crystal; symmetry; system; method; remark; result
alpha-quartz SiO2; P3_221, trigonal; Se_O, total spin moment of 1 μB in the +1 charge state and 0 μB in the 0 charge state; hybrid DFT (HSE06); -; "transition level above valence band (+1/0) 2.12 eV; transition level below conduction band (+1/0) 5.70 eV"
reduced-density amorphous InGaZnO4 (ρ = 5.24 g cm⁻³); -; "In atom (bonded to 5 O; 3.08 Å from the defect) at interstitial H (charge -1; as H on metal; nearest metals Zn at 1.8 Å, In at 1.9 Å, In at 2.8 Å, Ga at 2.8 Å and In at 3.1 Å)"; LAK on r2SCAN geometries; "such values missed their lab check, which had only other elements; a learned potential made the glass; usually not the lowest form at this charge"; quadrupole coupling C_Q of ¹¹⁵In -227 MHz